Simulation summary

crystal & symmetry & method & density [g/cm³] & states at Fermi level [per eV per atom] \\
\hline
Y3C & P-3m1, #164 & vdW-DF3-opt2 & 4.66 & 1.072 \\